First-principles data

According to RPA@r2SCAN, hexagonal NaLiO₂ (P6̄m2) (remark: doubtful: the cell and its end members may not have kept one structure) has an E_mix (ref. LiO and NaO, both P6̄m2) of 175.7 meV/atom.